Simulation summary

- MgO (space group Fm3̄m, No. 225), zirconium replacing magnesium, charge +1, spin 1/2, about D4h symmetry, nucleus: O with 1 Zr at 2.10 Å and 5 Mg at 2.13 to 2.17 Å, 2.1 Å from the atom with the most spin, mean of 2 alike: r²SCAN on HSE06 geometries (remark: in a test radical the isotropic part was over 25% off the all-electron value) a_iso(¹⁷O) 1.68 MHz, electron–nuclear dipolar coupling constant T for ¹⁷O (A∥ = A_iso + 2T) -0.61 MHz
- monoclinic HfO₂, hydrogen interstitial defect next to sulfur replacing oxygen, charge 0, spin 1/2, on the O site with 3 Hf at a mean 2.08 Å, about C1 symmetry, nucleus: O with 3 Hf at 2.05 to 2.11 Å and 1 H at 2.31 Å, 2.31 Å from the atom with the most spin: r²SCAN on HSE06 geometries (remark: this charge is never the stable one; in a test radical the isotropic part was over 25% off the all-electron value) a_iso(¹⁷O) -6.83 MHz, electron–nuclear dipolar coupling constant T for ¹⁷O (A∥ = A_iso + 2T) -3.09 MHz
- theta-Al₂O₃, silicon replacing aluminum next to gallium replacing aluminum, charge 0, spin 1/2, on the Al site with 4 O at a mean 1.77 Å and the Al site with 4 O at a mean 1.77 Å, about C1 symmetry, nucleus: O with 1 Si at 1.66 Å, 1 Al at 1.80 Å and 1 Ga at 1.95 Å, 1.66 Å from the atom with the most spin: PBEsol on HSE06 geometries (remark: this charge is never the stable one) a_iso(¹⁷O) -196 MHz, electron–nuclear dipolar coupling constant T for ¹⁷O (A∥ = A_iso + 2T) -18.7 MHz, ¹⁷O quadrupolar coupling constant CQ 4.24 MHz, ∫(ρ↑ − ρ↓) dV over the atom's Voronoi cell 0.127 electrons
- HfZrO₄ (space group Pc, No. 7), tungsten replacing hafnium, polar orthorhombic phase, Hf and Zr in alternate (001) planes, charge +1, spin 1/2, about C1 symmetry, nucleus: O with 1 W at 1.93 Å, 1 Hf at 2.23 Å and 1 Zr at 2.24 Å, 1.93 Å from the atom with the most spin: r²SCAN on HSE06 geometries (remark: in a test radical the isotropic part was over 25% off the all-electron value) a_iso(¹⁷O) -4.98 MHz, electron–nuclear dipolar coupling constant T for ¹⁷O (A∥ = A_iso + 2T) -9.04 MHz
- wurtzite ZnO (space group P6₃mc, No. 186), indium replacing zinc next to silver replacing zinc, charge +1, spin 1/2, about C1 symmetry, nucleus: O with 4 Zn at 1.97 to 2.01 Å, 3.06 Å from the atom with the most spin: HSE06 a_iso(¹⁷O) -7.56 MHz, electron–nuclear dipolar coupling constant T for ¹⁷O (A∥ = A_iso + 2T) -2.28 MHz, ¹⁷O quadrupolar coupling constant CQ 0.63 MHz, EFG asymmetry parameter η 0.27, ∫(ρ↑ − ρ↓) dV over the atom's Voronoi cell 0.014 electrons, s-orbital spin population in the atom's PAW sphere 0.001 electrons
- rutile GeO2 (space group P42/mnm), Y on Ge's site, charge +1, spin 1, about C2v symmetry, nucleus: O with 2 Ge at 1.94 to 1.98 Å and 1 Y at 2.32 Å, with the most spin, mean of 2 alike: r²SCAN on HSE06 geometries (remark: in a test radical the isotropic part was over 25% off the all-electron value) a_iso(¹⁷O) -37.9 MHz, electron–nuclear dipolar coupling constant T for ¹⁷O (A∥ = A_iso + 2T) -47.4 MHz
- monoclinic ZrO₂ (space group P2₁/c, No. 14), germanium replacing zirconium next to chlorine replacing oxygen, charge 0, spin 1/2, on the O site with 3 Zr at a mean 2.09 Å, about C1 symmetry, nucleus: O with 3 Zr at 2.11 to 2.19 Å, 2.49 Å from the atom with the most spin: r²SCAN on HSE06 geometries (remark: this charge is never the stable one; in a test radical the isotropic part was over 25% off the all-electron value) a_iso(¹⁷O) -34.4 MHz, electron–nuclear dipolar coupling constant T for ¹⁷O (A∥ = A_iso + 2T) -5.86 MHz
- monoclinic Ga₂O₃, lithium replacing gallium next to calcium replacing gallium, charge 0, spin 1/2, on the Ga site with 4 O at a mean 1.84 Å and the Ga site with 6 O at a mean 2.00 Å, about C1 symmetry, nucleus: O with 3 Ga at 1.84 to 1.94 Å, 2.57 Å from the atom with the most spin: HSE06 a_iso(¹⁷O) -3.53 MHz, electron–nuclear dipolar coupling constant T for ¹⁷O (A∥ = A_iso + 2T) -2.41 MHz, ¹⁷O quadrupolar coupling constant CQ 7.04 MHz, EFG asymmetry parameter η 0.16, ∫(ρ↑ − ρ↓) dV over the atom's Voronoi cell 0.012 electrons, s-orbital spin population in the atom's PAW sphere 0.001 electrons